With r²SCAN, we obtain for SrRu2Sn2 (space group I4/mmm) a ρ of 7.634 g/cc, an average nearest-neighbor distance of 2.785 Å, a unit-cell parameter a of 4.595 Å, a unit-cell edge length c of 10.86 Å and an avg. NN distance at the Sn site (4 neighbors) of 2.592 Å.
With r2SCANh, we obtain for CdSc2SnO6 (space group R3) (uniaxial strain ε = +1% along [0001]) a computed energy gap of 4.08 eV.